## bare, unpassivated (001) surface of the C54 polymorph of TiSi$_{2}$, surface Si atom (bonded to 2 Si and 3 Ti, and to O of the adsorbate; 0.1 Å below the adsorbate-free surface's top heavy atom) beside reacted W(CO)6 (split into C6O5W (on Si and Ti) and O (on Si and Ti)), surface coverage 0.64 nm⁻²
r2SCAN+rVV10 results
remark: the thin slab distorts; the surface is metastable, as it has a lower form; other products may be lower
minimum bond distance r$_{min}$(Si–Si): 2.43 Å
longest Si–Si bond: 2.56 Å
length of the shortest silicon–titanium bond: 2.63 Å
largest bonded Si–Ti distance: 2.78 Å
surface–adsorbate Si–O bond length: 1.78 Å